DFT results

| Formula | Symmetry | Theory | Density of states within about 0.2 eV of the Fermi level [states/eV per atom] | Shear modulus (Hill average) [GPa] | Young's modulus (Hill average) [GPa] | Elastic constant C11 [GPa] | Elastic constant C12 [GPa] | Elastic constant C44 [GPa] |
|---|---|---|---|---|---|---|---|---|
| beta-LiAg | No. 221 | RPBE | 0.294 | 12.75 | 34.12 | 40.54 | 32.62 | 26.37 |